DFT results

Calculations on ordered Sn0.5Ge0.5S in Pmn21 with rev-vdW-DF2 yield an average volume per atom of 22.7 Å3/atom.